DFT results

The initial uptake of bis(ethylcyclopentadienyl)ruthenium after the inhibitor butanoic acid (100 Pa; a layer with a one-molecule gap in each cell wherever it stays) on bare Ru(0001) as against amorphous SiO2 with 4.1 × 10¹⁴ OH/cm² (precursor at 10 Pa) was studied in transition-state theory on r2SCAN+rVV10 (no better than guessing on published processes) (remark: this method missed its lab check on sticking probabilities; first steps on ideal surfaces, not a film's selectivity; one patch of a glass that a learned potential made; the slab has a lower form; this approach missed its lab check on selectivity; uptake on Ru(0001) is rough; uptake on SiO2 is rough), where its log10 of the uptake rate ratio of Ru(0001) to SiO2 at 150 °C equals 1.2 and its log10 of the uptake rate ratio of Ru(0001) to SiO2 at 250 °C equals 1.2.